{"compound": "Ca2Pt4Zn3Ga", "space_group": "P-4m2", "method": "r2SCAN", "color coordinate L*": 84, "CIELAB a* (+ red, − green)": -1, "CIELAB yellow-blue coordinate b*": 8, "chroma (C*_ab)": 8}